Sr3In4Ga2As6 in C2/c, no. 15 | r2SCAN meta-GGA | enthalpy of formation: -0.79 eV per atom
LiCu3Hf2O6 in P63/mcm, no. 193 | r²SCAN+U | enthalpy of formation: -2.40 eV per atom
GaIrSe3 in Pnma, no. 62 | r²SCAN+rVV10 | enthalpy of formation: -0.51 eV per atom
YCo4Sn2GeSb9 in P1, no. 1 | r²SCAN+rVV10 | enthalpy of formation: -0.21 eV per atom
InNbO3 in R3m, no. 160 | r2SCAN meta-GGA | enthalpy of formation: -2.17 eV per atom
KScS2 in R-3m, no. 166 | r²SCAN+rVV10 | enthalpy of formation: -2.06 eV per atom
HfSn2O6 in P42/mnm, no. 136 | r2SCAN meta-GGA | enthalpy of formation: -2.48 eV per atom
MgGe4Te2 in R-3m, no. 166 | HSE06+D3 | enthalpy of formation: -0.24 eV per atom
Sr2PbO4-type Mn2GeO4 | r²SCAN+U | enthalpy of formation: -1.99 eV per atom
BaGa(BO3)F2 in P63/m, no. 176 | r2SCAN meta-GGA | enthalpy of formation: -3.06 eV per atom
TlCo2Te2 in Cmmm, no. 65 | r2SCAN meta-GGA | enthalpy of formation: -0.07 eV per atom
MoRe2Os in Pmm2 | r2SCAN meta-GGA | enthalpy of formation: 0.07 eV per atom
LiPdGa in P-3m1 | r2SCAN meta-GGA | enthalpy of formation: -0.62 eV per atom
Ba2TaNb4O9 in P4/mmm, no. 123 | r2SCAN meta-GGA | enthalpy of formation: -2.84 eV per atom
MgTe2 in Pnnm, no. 58 | HSEsol | enthalpy of formation: -0.68 eV per atom
NO2F in Cc, no. 9 | r²SCAN+rVV10 | enthalpy of formation: -0.54 eV per atom
Ir2B3 in P63/mmc | r2SCAN meta-GGA | enthalpy of formation: -0.15 eV per atom
Li2Cd(CN2)2 in P-3m1, no. 164 | HSE06 hybrid DFT | enthalpy of formation: -0.33 eV per atom
TbScSe2 in R-3m, no. 166 | r2SCAN meta-GGA | enthalpy of formation: -1.92 eV per atom
Mg4Hf3Zr9C3N13 in R3m, no. 160 | r2SCAN meta-GGA | enthalpy of formation: -1.66 eV per atom
Mg5PdSi in P4/mmm | r2SCAN meta-GGA | enthalpy of formation: -0.26 eV per atom
Na6Ni3Si46 in Pm-3 | HSE06 hybrid DFT | enthalpy of formation: 0.00 eV per atom
Sc4Nb5C4N5 in P63mc, no. 186 | r2SCAN meta-GGA | enthalpy of formation: -1.39 eV per atom
Ba3Bi2O in Pbam, no. 55 | r²SCAN+rVV10 | enthalpy of formation: -1.69 eV per atom